Calculated properties

* PbTa2V2O11 (R-3m, no. 166), holes: r2SCAN+SOC (S²σ/τ)_max at T = 300 K 13 ×10¹⁰ W/(m K² s), (S²σ/τ)_max at T = 600 K 25 ×10¹⁰ W/(m K² s), (S²σ/τ)_max at T = 900 K 31 ×10¹⁰ W/(m K² s)
* Na3SbSe3 (P213): r2SCAN+rVV10 maximum phonon wavenumber 236 cm⁻¹, highest long-wavelength LO phonon frequency ωLO 236 cm⁻¹, ⟨ωph⟩ 123 cm⁻¹, θD (from mean phonon frequency) 236 K, maximum phonon gap 12 cm⁻¹, zero-point energy 22.9 meV/atom
* MgTi2O5 (magnesium dititanate) (P21, no. 4): DFT-r2SCAN (remark: signs depend on the cell's orientation) e34 -0.03 C m⁻², e36 0.09 C m⁻²
* ErCrO3 (erbium orthochromite) (Pnma, no. 62): r2SCAN+U maximum phonon wavenumber 710 cm⁻¹, ⟨ωph⟩ 368 cm⁻¹, θD (from mean phonon frequency) 706 K, maximum phonon gap 80 cm⁻¹, zero-point energy 68.4 meV/atom, constant-volume specific heat capacity at 298 K 0.352 J/g·K
* P2Se (P21/m): r2SCAN+rVV10 vib. free energy (50 K) 43 meV/atom, vib. free energy (100 K) 40 meV/atom, vib. free energy (200 K) 25 meV/atom, vib. free energy (298 K) 0.0 meV/atom, vib. free energy (600 K) -116 meV/atom, vib. free energy (1000 K) -328 meV/atom
* CaCuMg30O32 (P4/mmm), at 300 K: DFT-r2SCAN grain-interior phonon thermal conductivity parallel to a at 100 nm grain size 10 W/m·K, phonon thermal conductivity in the b direction inside one 100 nm grain 10 W/m·K, κL along c in a single 100 nm grain 12 W/m·K
* BaLa2MnSe5 (I4/mcm, no. 140): r2SCAN+rVV10 and PBEsol+U εs 22.0
* Ca2PdPt2 (Immm, no. 71): PBEsol+SOC high-energy cut-off of the phonon spectrum 30 meV
* Sr5CaO6 (C2/m, no. 12): DFT-r2SCAN root-mean-square displacement of oxygen atoms along a at 298 K 0.087 Å, rms vibrational amplitude of O in the b direction at 298 K 0.087 Å, rms thermal displacement of O atoms parallel to c at 298 K 0.087 Å
* Zr3O3N2 (Cm, no. 8): DFT-r2SCAN elastic modulus c11 322 GPa, elastic modulus c12 148 GPa, elastic modulus c13 97.0 GPa, elastic modulus c22 296 GPa, elastic modulus c23 124 GPa, elastic modulus c33 304 GPa
* LaIrGe3 (I4mm): HSE06+SOC ni at 300 K 2.9e+21 cm⁻³, ni at 600 K 2.9e+21 cm⁻³, ni at 900 K 3e+21 cm⁻³
* half-Heusler TbNiSb (F-43m, no. 216), holes: DFT-HSE06 Seebeck coefficient S at T = 600 K and doping concentration 1e+18 cm⁻³ 277 μV K⁻¹, Seebeck coefficient S at T = 600 K and doping concentration 1e+19 cm⁻³ 333 μV K⁻¹, Seebeck coefficient S at T = 600 K and doping concentration 1e+20 cm⁻³ 158 μV K⁻¹, Seebeck coefficient S at T = 600 K and doping concentration 1e+21 cm⁻³ 48 μV K⁻¹
* Ag2CdSiSe2S2 (C2), holes: r2SCAN+SOC (remark: The undoped crystal's own electrons and holes change the coefficient by 10 μV/K or more up to 10¹⁸ per cm³ at 900 K, and the second set's often at heavier doping and lower temperature too. Those values hang on the gap, and on giving electrons and holes the same relaxation time. r2SCAN usually makes a gap too narrow. HSE06 gives these bands a gap of 1.70 eV) (S²σ/τ)_max at T = 300 K 9.4 ×10¹⁰ W/(m K² s), (S²σ/τ)_max at T = 600 K 24 ×10¹⁰ W/(m K² s), (S²σ/τ)_max at T = 900 K 36 ×10¹⁰ W/(m K² s)
* Li14P2O3N6 (P-3), at 600 K: DFT-r2SCAN frequency at 50% cumulative lattice thermal conductivity 114 cm⁻¹, frequency at 90% cumulative lattice thermal conductivity 274 cm⁻¹
* FeSeS (Pmn21, no. 31), temperature: 300 K: DFT-r2SCAN third- to second-order force ratio F3/F2 in percent at classical thermal displacements 10, percent of heat-carrying phonon scattering due to four-phonon processes 3, coherence contribution to lattice thermal conductivity in percent 0.00
* 4H-carborundum, electron transport: r2SCAN+SOC peak thermoelectric power factor per relaxation time at 300 K for a thermopower magnitude of 100 μV/K or more 8.4 ×10¹⁰ W/(m K² s), peak thermoelectric power factor per relaxation time at 600 K for a thermopower magnitude of 100 μV/K or more 44 ×10¹⁰ W/(m K² s)